monoclinic F1 N1 Zr1 (#11)
functional: the study of doping limits (r2SCAN, against HSE06's band edges)
n-type doping limit below the conduction-band bottom: 0.27 eV
p-type doping limit above the valence-band top: 1.12 eV

chalcopyrite BeSnAs$_{2}$
functional: the study of doping limits (r2SCAN+rVV10, against HSE06's band edges)
n-type doping limit below the conduction-band bottom: 0.11 eV
p-type doping limit above the valence-band top: -0.40 eV

monoclinic Cl1 Pr3 S8 Si2 (#15)
functional: the study of doping limits (r2SCAN, against HSE06's band edges)
n-type doping limit below the conduction-band bottom: 0.81 eV
p-type doping limit above the valence-band top: 0.95 eV

monoclinic O6 Th1 Ti2 (#12)
functional: the study of doping limits (r2SCAN+rVV10, against HSE06's band edges)
n-type doping limit below the conduction-band bottom: -0.15 eV

anatase (TiO$_{2}$)
functional: the study of doping limits (r2SCAN, against HSE06's band edges)
n-type doping limit below the conduction-band bottom: -0.94 eV
p-type doping limit above the valence-band top: 1.74 eV

BaAg2SiTe4 (I222)
functional: the study of doping limits (r2SCAN+rVV10, against HSE06's band edges)
n-type doping limit below the conduction-band bottom: 0.57 eV

zinc-blende ZnSe (F-43m)
functional: the study of doping limits (r2SCAN, against HSE06's band edges)
n-type doping limit below the conduction-band bottom: -0.15 eV
p-type doping limit above the valence-band top: -0.47 eV

Pb5Te4Se (R-3m)
functional: the study of doping limits (r2SCAN, against HSE06's band edges)
n-type doping limit below the conduction-band bottom: 0.01 eV
p-type doping limit above the valence-band top: -0.16 eV

CdInSbTe (R3m)
functional: the study of doping limits (r2SCAN+rVV10, against HSE06's band edges)
n-type doping limit below the conduction-band bottom: -0.263 eV

monoclinic Na2 O1 S2 Ti1 (#14)
functional: the study of doping limits (r2SCAN, against HSE06's band edges)
n-type doping limit below the conduction-band bottom: 0.08 eV
p-type doping limit above the valence-band top: 0.80 eV
lower doping limit: 0.08 eV

orthorhombic perovskite CaHfO$_{3}$
functional: the study of doping limits (r2SCAN, against HSE06's band edges)
n-type doping limit below the conduction-band bottom: 0.51 eV
p-type doping limit above the valence-band top: 1.47 eV

beta-Dy$_{2}$B$_{4}$O$_{9}$
functional: the study of doping limits (r2SCAN, against HSE06's band edges)
n-type doping limit below the conduction-band bottom: 2.19 eV